We ran r²SCAN on amorphous gallium zinc oxide (Ga:Zn = 2:1 in atomic ratio) with interstitial fluorine (fluoride site at q = -1, F–Ga bond lengths 1.93 and 1.99 Å, Fermi level at the CBM, referenced to ½F2) (remark: a learned potential made the glass; not checked against measurements; one site in one model) and found that its energy of formation for charge state -1 is -3.45 eV. When SiCl2OCH3* on Si-terminated NbSi2(10-12) is calculated with RPBE//rev-vdW-DF2 (remark: the same calculation in rev-vdW-DF2 missed its lab check), the formation energy, gas references CH4, H2O, SiH4, HCl and H2 is -1.21 eV. When amorphous indium gallium oxide (In:Ga = 1:1 in atomic ratio) with interstitial chlorine (averaged across sites, EF at the CBM, relative to half the Cl2 energy) is calculated with HISS (remark: a learned potential made the glass; not checked against measurements), the energy of formation for charge state -1 is -0.89 eV. When AlH(N(CH3)3) adsorbed on Ru(0001) is calculated with optB88-vdW//rev-vdW-DF2 (remark: the same calculation in rev-vdW-DF2 missed its lab check), the formation energy relative to Al(s), CH4(g), NH3(g) and H2(g) is -0.45 eV. We ran r²SCAN+rVV10//rev-vdW-DF2 on CH3CH2CH2C on the N/Ti-terminated (100) surface of TiN (remark: the same calculation in rev-vdW-DF2 missed its lab check) and found that its formation energy with CH4(g) and H2(g) as reference states is 4.32 eV. When vacant O site near the junction of SiO2 with the (001) surface of Si (1.5 Å from interface 2 on the amorphous SiO2 side, bonded to 2 Si atoms, EF at the valence-band top of Si, relative to molecular O2) is calculated with HISS (remark: one site in one model; not checked against measurements), the formation energy for a defect charge of 0 is 5.62 eV. When the O2 interstitial in amorphous In-Zn oxide with a cation ratio of In:Zn = 2:1 (next to a cavity, relaxed structure at charge 0: triplet-state O2, first O not metal-bound, second O bound to In at 2.56 Å, EF = EC, O2 gas reference) is calculated with DD-PBE0 (remark: a learned potential made the glass; not checked against measurements, and a related check on crystals missed; without dispersion; one site in one model), the energy of formation for charge state 0 is 1.43 eV, the energy of formation for charge state -1 is 0.97 eV and the energy of formation for charge state -2 is 0.22 eV. We ran r²SCAN+rVV10//rev-vdW-DF2 on the CH3CH2CH adsorbate on the Si termination of hexagonal MoSi2(10-11) (remark: the same calculation in rev-vdW-DF2 missed its lab check) and found that its formation energy with CH4(g) and H2(g) as reference states is 1.66 eV.